Calculated properties

Within derived from HSE06, and from the study of self-trapping (r²SCAN+rVV10, with the carrier's self-interaction removed), with any spin-orbit correction, Sr2ZnS3 (space group Pnma) is found to have a theoretical separation of the self-trapped hole level from the CBM (any SOC correction included in the gap) of 2.84 eV.

Within DFT-PBEsol, orthorhombic Hf₃GeN (space group Cmcm, No. 63) is found to have an average volume per atom of 16 A^3/atom.